| Crystal | Case | Functional | Remark | Result |
|---|---|---|---|---|
| breaking of the Si-N bond in a cluster model of SiBN, Si(OH)3-NHBH2, on reaction with OH⁻ in the aqueous phase | 3 further explicit waters, etchant at 1 mol/L, associative path | DLPNO-CCSD(T)/CBS//B3LYP-D4 plus ωB97M-V/SMD solvation | this method missed its lab check; the change with temperature is unreliable; ωB97M-V's Si-N barriers are far below those from measured etch rates | decadic logarithm of the Eyring–Polanyi rate per bond in s⁻¹ at 80 °C with etchant at 1 mol dm⁻³ 2.6 |
| cleavage by aqueous HCl of the Zr–N bond in a Zr(OH)3-NHZr(OH)3 cluster modeling the oxidized surface of zirconium nitride | 3 further explicit waters, etchant at 1 mol/L, its parts already together, a path on which the metal first binds the new group | PBE0-D3(BJ)/SMD//B3LYP-D4 | this method missed its lab check; the change with temperature is unreliable; rough, as its top isn't a saddle; the metal has fewer neighbors than in many solids, so may react far more easily than its film; the metal may hold too few waters; ωB97M-V's barriers on metals are below measured ones; forms with a further bridge, which can be much lower, were left out | log10 of the pseudo-first-order Eyring rate constant per bond in s⁻¹ at 80 °C and 1 mol/L preassociated etchant 5.0 |
| aqueous Si-N bond-breaking etch reaction between two HF molecules and the Si(NH2)3-NH2 cluster model of SiN_x | 3 further explicit waters, etchant at 1 mol/L, its parts already together, associative path | ωB97M-V/C-PCM//B3LYP-D4 | this method missed its lab check; the change with temperature is unreliable; ωB97M-V's Si-N barriers are far below those from measured etch rates | log10 of the pseudo-first-order Eyring rate constant per bond in s⁻¹ at 80 °C and 1 mol/L preassociated etchant 8.3 |
| aqueous cleavage of the Si-H bond of Si(OSiH3)3-H (a cluster model of silicon's native oxide) by water (helped by ethylenediamine) | 3 further explicit waters, etchant at 1 mol/L, associative path | r2SCAN-D4/SMD//B3LYP-D4 | this method missed its lab check; the change with temperature is unreliable | decadic logarithm of the Eyring–Polanyi rate per bond in s⁻¹ at 80 °C with etchant at 1 mol dm⁻³ 4.5 |
| Si-Cl acid hydrolysis of SiH2(SiH3)-Cl with H3O⁺ (halogen-etched Si cluster model, aqueous) | 3 further explicit waters, etchant at 1 mol/L, associative path | PBE0-D3(BJ)/SMD//B3LYP-D4 | this method missed its lab check; the change with temperature is unreliable; probably too high, as the hydronium must stay beside the bond | decadic logarithm of the Eyring–Polanyi rate per bond in s⁻¹ at 80 °C with etchant at 1 mol dm⁻³ 1.6; decadic logarithm of the Eyring–Polanyi rate per bond in s⁻¹ at 160 °C with etchant at 1 mol dm⁻³ 1.9 |
| H3O⁺-mediated Si–O bond hydrolysis in SiF3–OSi(OSiH3)3 (SiO2 cluster model) in aqueous solution | 3 further explicit waters, etchant at 1 mol/L, associative path | r2SCAN-D4/SMD//B3LYP-D4 | this method missed its lab check; the change with temperature is unreliable; probably too high, as the hydronium must stay beside the bond | decadic logarithm of the Eyring–Polanyi rate per bond in s⁻¹ at 80 °C with etchant at 1 mol dm⁻³ 1.5; decadic logarithm of the Eyring–Polanyi rate per bond in s⁻¹ at 160 °C with etchant at 1 mol dm⁻³ 1.4 |
| aqueous cleavage of the Si-O bond of Si(OH)2(O⁻)-OSiH3 (a cluster model of SiO2 in an alkali) by HF | 3 further explicit waters, etchant at 1 mol/L, associative path | PBE0-D3(BJ)/SMD//B3LYP-D4 | this method missed its lab check; the change with temperature is unreliable | decadic logarithm of the Eyring–Polanyi rate per bond in s⁻¹ at 80 °C with etchant at 1 mol dm⁻³ 5.5 |
| aqueous oxidation of the Si-H bond of Si(OSiH3)3-H (a cluster model of silicon's native oxide) by H2O2 with HCl | 3 further explicit waters, etchant at 1 mol/L, its parts already together, multistep oxidation | r2SCAN-D4/SMD//B3LYP-D4 | this method missed its lab check; the change with temperature is unreliable | log10 of the pseudo-first-order Eyring rate constant per bond in s⁻¹ at 80 °C and 1 mol/L preassociated etchant -1.4 |
| low-k OSG hydrolysis in water with NH3 assisting (cluster Si(OSiH3)2(CH3)-OSiH3, Si-O bond broken) | 3 further explicit waters, etchant at 1 mol/L, associative path | r2SCAN-D4/SMD//B3LYP-D4 | this method missed its lab check; the change with temperature is unreliable | decadic logarithm of the Eyring–Polanyi rate per bond in s⁻¹ at 80 °C with etchant at 1 mol dm⁻³ 1.1 |
| aqueous cleavage of the Si-O bond of Si(C3H7)(OH)2-OSiH3 (a cluster model of a low-k film or a silane's monolayer) by HF2⁻ | 3 further explicit waters, etchant at 1 mol/L, associative path | r2SCAN-D4/SMD//B3LYP-D4 | this method missed its lab check; the change with temperature is unreliable; a lower path may exist | decadic logarithm of the Eyring–Polanyi rate per bond in s⁻¹ at 80 °C with etchant at 1 mol dm⁻³ 3.0 |
| neutral aqueous hydrolysis of Al(OH)2(H2O)–SbH2 (a cluster mimicking AlSb) at the Al–Sb bond | 3 further explicit waters, in pure water, hydrolysis | LC-ωPBE-D3(BJ)/SMD//B3LYP-D4 | this method missed its lab check; the change with temperature is unreliable; the metal has fewer neighbors than in many solids, so may react far more easily than its film; the metal may hold too few waters; ωB97M-V's barriers on metals are below measured ones | log10 k (Eyring, per bond, k in s⁻¹, 80 °C, pure water) 8.3; log10 k (Eyring, per bond, k in s⁻¹, 160 °C, pure water) 7.8 |
| Si-Si cleavage step in aqueous HF2⁻ etching of the silicon beneath the native oxide (modeled with the Si(OSiH3)2(SiH3)-SiH3 cluster) | 3 further explicit waters, etchant at 1 mol/L, associative path | ωB97M-V/C-PCM//B3LYP-D4 | this method missed its lab check; the change with temperature is unreliable; B3LYP-D4 and ωB97M-V disagree, so the saddle may be misplaced | decadic logarithm of the Eyring–Polanyi rate per bond in s⁻¹ at 80 °C with etchant at 1 mol dm⁻³ 2.2 |
| the aqueous cleavage of the Ge-O bond of Ge(OH)3-OGe(OH)3 (a cluster model of GeO2) by HO2⁻ (keeping its O-O bond) | 3 further explicit waters, etchant at 1 mol/L, associative path | LC-ωPBE-D3(BJ)/SMD//B3LYP-D4 | this method missed its lab check; the change with temperature is unreliable | decadic logarithm of the Eyring–Polanyi rate per bond in s⁻¹ at 80 °C with etchant at 1 mol dm⁻³ 6.3 |
| Si-Ge bond oxidation in SiGe (modeled as a SiH2(OH)-GeH3 cluster) by peracetic acid (PAA) in aqueous solution | 3 further explicit waters, etchant at 1 mol/L, multistep oxidation | ωB97M-V/C-PCM//B3LYP-D4 | this method missed its lab check; the change with temperature is unreliable; ωB97M-V's barriers for Ge and SiGe are far above those from measured etch rates | decadic logarithm of the Eyring–Polanyi rate per bond in s⁻¹ at 80 °C with etchant at 1 mol dm⁻³ -1.2 |
| HCl-induced cleavage of the Si–H bond in a Si(OSiH3)3-H cluster representing native silicon oxide in water | 3 further explicit waters, etchant at 1 mol/L, its parts already together, direct path with no adduct | r2SCAN-D4/SMD//B3LYP-D4 | this method missed its lab check; the change with temperature is unreliable | log10 of the pseudo-first-order Eyring rate constant per bond in s⁻¹ at 80 °C and 1 mol/L preassociated etchant -6.7 |
| attack of aqueous F⁻, accompanied by NH4⁺, that breaks the Si–Si bond of the Si cluster model Si(OH)3-SiH3 | 3 further explicit waters, etchant at 1 mol/L, its parts already together, associative path | DLPNO-CCSD(T)/CBS//B3LYP-D4 plus ωB97M-V/SMD solvation | this method missed its lab check; the change with temperature is unreliable | log10 of the pseudo-first-order Eyring rate constant per bond in s⁻¹ at 80 °C and 1 mol/L preassociated etchant 2.5 |